Simulation summary

We ran PBEsol on MgPdNiIn (F-43m) and found that its mean atomic volume is 15.4 Å3/atom.
We ran rSCAN on ordered Ba0.8Sr0.2O (I4/m) and found that its hole eff. mass (directional harmonic avg.) is 0.989 m_e.
We ran PBEsol+DMFT on VCu8 (I4/mmm) (+1.5% uniaxial strain along [001]) (remark: not the ground state) and found that its calculated bandgap is 0.00 eV.
When Na2GaBO4 (I-4) is calculated with HSE06 (remark: without LO-TO splitting), the highest Γ-point phonon frequency is 880 cm⁻¹.